DFT results

compound; symmetry; theory; result
BaAu5Ga2; Immm, #71; r2SCAN; "per-atom electron population of the occupied Ba(5p) states 6.0; occupied Ba 5p band centre relative to EF -13.56 eV; per-atom electron population of the occupied Au(5d) states 9.7; occupied Au 5d band centre relative to EF -4.48 eV; per-atom electron population of the occupied Ga(4s) states 1.4; occupied Ga 4s band centre relative to EF -6.60 eV"
CeFeRhSi2; I-4m2, #119; r2SCAN; "per-atom electron population of the occupied Rh(4d) states 8.3; occupied Rh 4d band centre relative to EF -3.38 eV; per-atom electron population of the occupied Si(3p) states 2.8; occupied Si 3p band centre relative to EF -3.40 eV"
Sr8PdAg2; C2/m, #12; r2SCAN; "per-atom electron population of the occupied Pd(4d) states 9.7; occupied Pd 4d band centre relative to EF -3.13 eV; per-atom electron population of the occupied Ag(4d) states 9.9; occupied Ag 4d band centre relative to EF -5.09 eV"
C4H8N10O6; P21/c, #14; r2SCAN+rVV10; "per-atom electron population of the occupied C(2p) states 1.9; band center ε_2p − E_VBM of occupied C states -6.14 eV; per-atom electron population of the occupied H(1s) states 0.4; band center ε_1s − E_VBM of occupied H states -8.08 eV; per-atom electron population of the occupied O(2p) states 4.6; band center ε_2p − E_VBM of occupied O states -3.58 eV"
GeSi2As4; I-42m, #121; r2SCAN; "per-atom electron population of the occupied Ge(4s) states 1.4; band center ε_4s − E_VBM of occupied Ge states -9.54 eV; per-atom electron population of the occupied Ge(4p) states 2.5; per-atom electron population of the occupied Si(3p) states 2.5; per-atom electron population of the occupied As(4s) states 1.7; band center ε_4s − E_VBM of occupied As states -10.95 eV"
ZrTi2Ni6; P-1, #2; r2SCAN; "per-atom electron population of the occupied Zr(4d) states 3.3; occupied Zr 4d band centre relative to EF -2.55 eV; per-atom electron population of the occupied Ti(3d) states 2.9; occupied Ti 3d band centre relative to EF -2.12 eV; per-atom electron population of the occupied Ni(3d) states 8.9; occupied Ni 3d band centre relative to EF -1.80 eV"
Ag2TiTe3; C2/m; r2SCAN+rVV10; "per-atom electron population of the occupied Ag(4d) states 9.8; band center ε_4d − E_VBM of occupied Ag states -4.80 eV; per-atom electron population of the occupied Ti(3d) states 2.8; band center ε_3d − E_VBM of occupied Ti states -2.21 eV; per-atom electron population of the occupied Te(5s) states 1.8; band center ε_5s − E_VBM of occupied Te states -11.52 eV"
Rb3LaCe2S6; C2/m, #12; r2SCAN+rVV10; "per-atom electron population of the occupied Ce(4f) states 1.2; band center ε_4f − E_VBM of occupied Ce states -0.32 eV; per-atom electron population of the occupied S(3p) states 4.9; band center ε_3p − E_VBM of occupied S states -3.00 eV"